| formula | symmetry | case | method | remark | result |
|---|---|---|---|---|---|
| layered hexagonal Zn0.67Mg0.33O, held flat, with Ge substituted on 4.17% of cation sites and 4.17% of cation sites left vacant for charge compensation | - | fully relaxed Zn28Mg16Ge2O48 supercell, one special quasi-random structure | r2SCAN+rVV10 | - | cell volume normalised by the number of cation sites 22.05 Å³; c/a 1.256 |
| sapphire (aluminum oxide) | - | C–Ga complex (CO–GaAl), ground-state configuration in each charge state | r²SCAN | the supercell may bias an open shell's anisotropy; not checked against measurements | lowest principal value of the defect elastic dipole, q = -1, Fermi energy at the valence-band maximum (expansion positive) 7.1 eV; intermediate principal value of the elastic dipole tensor (positive = expansive) for charge state -1, Fermi level at the VBM 18.6 eV; largest eigenvalue of the defect force-dipole tensor at charge -1, with the Fermi level at the valence band edge (positive when the defect expands the lattice) 20.7 eV |
| W on Ru(0001)-supported pseudomorphic bilayer Pd (one adatom) | - | - | transition-state theory on PBEsol | not checked against measurements; the added element's arrangement is assumed; the prefactor is assumed, and may be tenfold off | hop frequency per pathway in the easiest direction at 25 °C 1.3e+11 s⁻¹; hop frequency per pathway in the easiest direction at 100 °C 3.5e+11 s⁻¹ |
| gaseous Co(NH2)2 | - | name: diamidocobalt | G0W0@ωB97X-D3(BJ)//ωB97X-D3(BJ) | not checked against measurements | binding energy of occupied level 13, counted from the highest, with levels of like energy grouped 14.0 eV; binding energy of occupied level 14, counted from the highest, with levels of like energy grouped 14.9 eV; binding energy of occupied level 15, counted from the highest, with levels of like energy grouped 15.6 eV; binding energy of occupied level 16, counted from the highest, with levels of like energy grouped 15.7 eV; binding energy of occupied level 17, counted from the highest, with levels of like energy grouped 15.8 eV; binding energy of occupied level 18, counted from the highest, with levels of like energy grouped 25.4 eV |
| solid Fe2(C4H8S2)(CO)6 (C4H8S2 has SMILES CCC([S-])C[S-]) | - | molecular crystal, space group P-1, 4 formula units per primitive cell, an ordered model of a disordered crystal | rev-vdW-DF2 | - | d_avg(Fe–C) 1.770 Å; d_avg(Fe–S) 2.249 Å; mean ligand-bridged Fe–Fe distance 2.505 Å; nearest S–H distance between neighboring molecules 2.73 Å; nearest O–H distance between neighboring molecules 2.50 Å; nearest O–C distance between neighboring molecules 3.14 Å |
| gas-phase reaction of InCl3 with CH3C(O)OH to form In(CH3C(O)O)Cl2 by proton transfer and HCl elimination | - | - | PW6B95-D3(BJ)//ωB97X-D3(BJ) | the same calculation in ωB97M-V missed its lab check on activation energies | singlet TS enthalpy relative to isolated reactants (T = 298 K) -5.3 kJ mol⁻¹ |
| gaseous SbMe3 | - | name: trimethylantimony | G0W0@ωB97X-D3(BJ)//ωB97X-D3(BJ) | not checked against measurements | binding energy of occupied level 2, counted from the highest, with levels of like energy grouped 10.6 eV; binding energy of occupied level 3, counted from the highest, with levels of like energy grouped 13.8 eV; binding energy of occupied level 4, counted from the highest, with levels of like energy grouped 14.3 eV; binding energy of occupied level 5, counted from the highest, with levels of like energy grouped 14.6 eV; binding energy of occupied level 6, counted from the highest, with levels of like energy grouped 16.4 eV; binding energy of occupied level 7, counted from the highest, with levels of like energy grouped 21.9 eV |
| cation-deficient rocksalt ZnO with 4.17% La and 2.08% compensating vacancies on the cation sublattice | - | fully relaxed Zn45La2O48 supercell, one special quasi-random structure | r2SCAN+rVV10 | - | average Bader charge of La 2.06 e; average Bader charge of Zn 1.33 e; average Bader charge of O -1.33 e |
| a parallel bilayer of GaSe sliding from AbbA BccB to AbbA CaaC stacking | - | at +4% biaxial strain, sites lettered from the bottom, anions in capitals | rev-vdW-DF2 | not checked against measurements; sensitive to the choice of valence shells | shear domain wall energy (Frenkel-Kontorova model) 0.673 eV/nm; tensile domain-wall energy per unit length in the FK model 1.031 eV/nm; tensile soliton width (Frenkel-Kontorova model) 5.61 nm |
| bare TiN(100) | - | one impact of a neutral 25 eV Cl atom, incident along the normal, aimed at a point 0.1 Å from the highest Ti atom, on a line that passes 0.10 Å from Ti 0.2 Å below the top and 0.10 Å from N 2.2 Å below the top, slab at 0 K, at the moment of the greatest force on the projectile | r²SCAN | not checked against measurements; one trajectory, not a mean | PE vs. resting slab + distant projectile 16.46 eV |
| gas-phase insertion reaction of SiHCl with B(CH3)3 giving CH3B(CH3)SiHClCH3 | - | - | PW6B95-D3(BJ)//ωB97X-D3(BJ) | - | ΔH of reaction at 298 K -169.0 kJ mol⁻¹ |
| diamond (carbon) | - | substitutional Pd impurity (PdC), charge +1, spin 1/2, about C3v symmetry, nucleus: Pd with 12 C at 1.85 to 2.56 Å, part of the defect, 1.86 Å from the atom with the most spin | PBEsol on HSE06 geometries | transition-metal guests' couplings missed their lab check; the orbital term is left out, and may be large | b(¹⁰⁵Pd) [A∥ = a + 2b] -45.9 MHz |
| amorphous HfO2 (6.7 OH/nm²) | - | etch step *Hf + *OH + HF(g) + HF(g) → *Hf-F + HF(g) + H2O(g) (HF turning OH into H2O, with a second HF as the proton's relay), in-plane supercell area: 1.19 nm2 | r2SCAN+rVV10 | not checked against measurements; a better way to the gas may need less; one patch of a glass that a learned potential made | energy change on desorption of both gaseous products 2.07 eV |
| anatase TiO2 | I41/amd | Mg on Ti's site next to interstitial H, charge 0, spin 1/2, about Cs symmetry, nucleus: Ti with 6 O at 1.84 to 2.06 Å, 2.06 Å from the atom with the most spin, the higher in isotropic coupling's size of 2 such | HSE | this charge is never the stable one | ⁴⁷Ti Fermi contact term a_iso 3.38 MHz; ⁴⁷Ti anisotropic hyperfine coupling b (A∥ = a + 2b) -0.19 MHz; ⁴⁷Ti quadrupolar coupling constant 16.0 MHz; nuclear quadrupole coupling asymmetry η 0.54; spin-up minus spin-down electron count in the atom's Voronoi cell -0.023 electrons; Ns↑ − Ns↓ in the atom's PAW sphere -0.001 electrons |
| gas-phase ligand exchange Cu(hfac)(vtms) + BH3 → CuH(vtms) + BH2OC(CF3)(CHC(CF3)(O)) | - | hfac: hexafluoroacetylacetonate, vtms: vinyltrimethylsilane, SiC5H12 | r2SCAN-D4//ωB97X-D3(BJ) | not checked against measurements | 298 K enthalpy of the transition structure for elementary step 2 of 2 on the singlet PES relative to infinitely separated reactants -48.3 kJ mol⁻¹ |
| ordered Ga0.5Al0.5Sb | P-4m2 | substitutional Re on the Al site (ReAl), chemically ordered alloy | DD-RSH-CAM | spin-orbit coupling matters here, and is left out; less sure for a partly filled d or f shell; a charge may not be stable | (−1/0) level relative to the valence band maximum 1.11 eV; (−1/0) level's depth below the conduction band minimum 0.05 eV |
| bulk ZnSe (F-43m) in which 3.12% of the selenium sites are occupied by arsenic (impurity density 6.9×10²⁰ cm⁻³) | - | periodically repeated neutral dopants, lattice constants fixed at the undoped r2SCAN values, no SOC | LAK on r2SCAN geometries | not checked against measurements | free-hole density normalized to the dopant density (p/N_dop) 1 |
| C_Si with additional H in the near-interface region of SiO2/4H-SiC(11-20) | - | 2.3 Å from interface 1, 4H-SiC side | r²SCAN | one site in one model; its depth differs with its charge; not checked against measurements | hydrogen binding energy (positive when bound, relative to the free atom) for a charge-conserving reaction at q = +1 3.53 eV; binding energy with respect to free atomic hydrogen (positive when bound) for EF at the valence band edge of 4H-SiC 3.02 eV |
| Mg_3 adsorbed on 4H-SiC(0001) precovered with 1 ML of H (one atop each topmost Si) | - | lowest in energy among the heaped or upright isomers | r2SCAN+rVV10 | - | minimum Mg-Mg interatomic distance in the cluster 3.24 Å; nearest-neighbour distance to surface H 3.44 Å; cluster net charge from Bader analysis 0.09 e; net spin magnetisation of the cluster by Hirshfeld partitioning 0.0 Bohr magnetons; cluster–support adhesion energy, E_adh (gas-phase cluster fixed in the adsorbed geometry as reference, positive for binding) 0.23 eV |
| O vacancy near the interface of SiO2 on a Si0.75Ge0.25(110) layer strained to the Si lattice | - | distance to interface 1 = 4.3 Å, in a-SiO2, Si coordination number 2 | HSE | one site in one model; shallow levels aren't counted | thermodynamically stable charge state for all Fermi levels in the Si0.75Ge0.25 gap 0.00 e |
| (101)-oriented alpha-cristobalite SiO2 with 4.9 Q3 Si-OH surface sites per nm² | - | band of the rock of CH3 bonded to Si (mixed with the bend of OH bonded to Si; the highest in wavenumber of 3 such; 4 modes per cell) at the reacting site after the step O-H* + SiMe3(NMe2) → O-SiMe3* + HNMe2, slab model with a cell area of 1.6 nm² | GGA-PBEsol | such values missed their lab check in r2SCAN+rVV10; the product may have lower forms | intensity-weighted band center in the harmonic approximation 849 1/cm |
| amorphous Ga-Zn-O with Ga:Zn = 1:1 | - | O atom (bonded to 1 Ga and 2 Zn at 1.81 to 1.98 Å), pristine, quenched model 4 | r2SCAN with semicore states | such values missed their lab check; a learned potential made the glass | nuclear quadrupole coupling constant C_Q of ¹⁷O 5.25 MHz |
| the gas-phase protolysis Co(acac)2 + CH3OH → Co(CH3O)(acac) + Hacac | - | Hacac: acetylacetone (enol), acac: acetylacetonate | collision-limit rate theory on ωB97M-V//ωB97X-D3(BJ) | this method missed its lab check on rates; no saddle was found, and the real rate may be far lower | common logarithm of an upper bound on the high-pressure-limit reaction probability per collision at 100 °C -15.0; common logarithm of an upper bound on the high-pressure-limit reaction probability per collision at 200 °C -11.4; common logarithm of an upper bound on the high-pressure-limit reaction probability per collision at 300 °C -9.1; common logarithm of an upper bound on the high-pressure-limit reaction probability per collision at 400 °C -7.4 |
| oxygen vacancy with H added, close to the interface between Al2O3 and As-terminated In0.5Ga0.5As(001) | - | 2.8 Å into amorphous Al2O3 from interface 1, the upper As-terminated In0.5Ga0.5As(001) face against Al2O3 | HSE | one site in one model | net spin magnetic moment in charge state -1 0.00 Bohr magnetons; length of the shortest bond formed by the H atom, with Al, charge state -1 1.657 Å; partial charge of the hydrogen atom from intrinsic atomic orbitals, charge state -1 -0.25 e |